{"compound": "HgNb2O6", "space_group": "#60", "method": "r2SCAN", "mass density [g cm⁻³]": 6.95, "energy relative to the most stable decomposition products [meV atom⁻¹]": 5, "energy of cohesion [eV/atom]": 5.72}
{"compound": "NaLiB2C2", "space_group": "#194", "method": "r2SCAN", "mass density [g cm⁻³]": 2.46, "energy relative to the most stable decomposition products [meV atom⁻¹]": 18, "energy of cohesion [eV/atom]": 5.32}
{"compound": "InGa3N4", "space_group": "#121", "method": "r2SCAN", "mass density [g cm⁻³]": 6.40, "energy relative to the most stable decomposition products [meV atom⁻¹]": 38, "energy of cohesion [eV/atom]": 4.24}
{"compound": "YTiSbO6", "space_group": "Pna21", "method": "r2SCAN", "mass density [g cm⁻³]": 5.57, "energy relative to the most stable decomposition products [meV atom⁻¹]": -16, "energy of cohesion [eV/atom]": 6.01}
{"compound": "HgNiO3", "space_group": "#148", "method": "r²SCAN+U", "mass density [g cm⁻³]": 8.96, "energy relative to the most stable decomposition products [meV atom⁻¹]": 155}
{"compound": "OsIrAlSi3", "space_group": "Aea2", "method": "r2SCAN", "mass density [g cm⁻³]": 9.42, "energy relative to the most stable decomposition products [meV atom⁻¹]": 22, "energy of cohesion [eV/atom]": 6.09}
{"compound": "Zn2SiS2", "space_group": "#44", "method": "r2SCAN", "mass density [g cm⁻³]": 3.74, "energy relative to the most stable decomposition products [meV atom⁻¹]": 124, "energy of cohesion [eV/atom]": 3.37}
{"compound": "Sr8Be2GeSi5O16(BO3)4", "space_group": "P2", "method": "r2SCAN", "mass density [g cm⁻³]": 3.96, "energy relative to the most stable decomposition products [meV atom⁻¹]": 33, "energy of cohesion [eV/atom]": 6.24}
{"compound": "InAlS2", "space_group": "#122", "method": "r2SCAN", "mass density [g cm⁻³]": 3.44, "energy relative to the most stable decomposition products [meV atom⁻¹]": 133, "energy of cohesion [eV/atom]": 3.85}
{"compound": "Mg3W3Si4O10S6F2", "space_group": "#8", "method": "r²SCAN+rVV10", "mass density [g cm⁻³]": 4.82, "energy relative to the most stable decomposition products [meV atom⁻¹]": 9, "energy of cohesion [eV/atom]": 5.99}
{"compound": "LuBi3O6", "space_group": "#14", "method": "r2SCAN", "mass density [g cm⁻³]": 9.72, "energy relative to the most stable decomposition products [meV atom⁻¹]": 59, "energy of cohesion [eV/atom]": 4.69}
{"compound": "Ca2FeNbO6", "space_group": "R3", "method": "r²SCAN+U", "mass density [g cm⁻³]": 4.53, "energy relative to the most stable decomposition products [meV atom⁻¹]": 20}
{"compound": "ScOsGe", "space_group": "#189", "method": "PBEsol", "mass density [g cm⁻³]": 10.79, "energy relative to the most stable decomposition products [meV atom⁻¹]": -40, "total density of states (TDOS) at EF [per eV per atom]": 0.32}
{"compound": "Pt2SnO6", "space_group": "#162", "method": "r2SCAN", "mass density [g cm⁻³]": 9.97, "energy relative to the most stable decomposition products [meV atom⁻¹]": 81, "energy of cohesion [eV/atom]": 4.48}
{"compound": "Tc2Os3C", "space_group": "#187", "method": "r2SCAN", "mass density [g cm⁻³]": 17.06, "energy of cohesion [eV/atom]": 7.45, "total density of states (TDOS) at EF [per eV per atom]": 0.464}
{"compound": "BeCdSn2P4", "space_group": "#82", "method": "r2SCAN", "mass density [g cm⁻³]": 4.44, "energy relative to the most stable decomposition products [meV atom⁻¹]": 28, "energy of cohesion [eV/atom]": 3.33}